Computed values

PET-OMat-S (machine-learned potential) run on tetragonal SrRhGe3 in I4mm (remark: without LO-TO splitting) finished: highest Γ-point phonon frequency = 229 1/cm
r²SCAN run on Mg2Zn3Te5 in I-4m2, +1.5% uniaxial strain along [110] finished: unit-cell edge length a = 4.429 angstrom, lattice parameter c = 31.34 angstrom, D_calc = 4.770 g cm⁻³, mean distance to the closest neighbouring atom = 2.692 angstrom, smallest first-neighbour distance of zinc = 2.668 angstrom, distance from Zn to its farthest first-shell neighbor = 2.671 angstrom
PET-OMat-S (machine-learned potential) run on monoclinic In3Cr2NiO6 in C2/m (remark: not the ground state) finished: polycrystalline shear wave velocity = 3.085 km s⁻¹, Θ_D (elastic) = 433.8 K
r²SCAN run on monoclinic Ti2TaNbCu8 in C2/m, +2% (010) biaxial strain finished: unit-cell edge length a = 8.655 angstrom, unit-cell edge length b = 5.029 angstrom, lattice parameter c = 8.652 angstrom, D_calc = 8.941 g cm⁻³, mean distance to the closest neighbouring atom = 2.500 angstrom, smallest first-neighbour distance of tantalum = 2.514 angstrom
PET-OMat-S (machine-learned potential) run on Sr4PbTe5 in I4/mmm finished: K_0 = 34 GPa
GGA-PBEsol run on tetragonal AuSiP2 in P-4m2 finished: volume = 19 Å^3/atom
PET-OMat-S+D3(BJ) (machine-learned potential) run on CoPSe in P213 finished: volume = 14 Å^3/atom
r2SCAN+SOC run on trigonal Ta2NbSi2C5 in P3m1 finished: formation enthalpy = -0.1 eV/atom
HSE run on orthorhombic Be4Te3Se in Amm2, +1% (010) biaxial strain finished: theoretical smallest direct gap = 2.603 eV, strain energy = 1.486 meV/atom, direction-averaged in-plane stress σ_ip (positive for tension) = 1.071 GPa
r²SCAN run on SrAg2Al in R-3m finished: phonon contribution to the basal-plane electrical resistivity at 300 K = 8.254 μΩ cm, phonon-limited electrical resistivity ρ_c at 300 K = 48.46 μΩ cm, electron-phonon coupling parameter = 0.389, 300 K electron mean free path = 10.97 nm
HSE run on Pt4Al3GaGe4 in P-43m finished: theoretical bandgap = 0.0 eV
GGA-PBEsol run on tetragonal CdPbAs2 in P-4m2 finished: Θ_D (elastic) = 176.6 K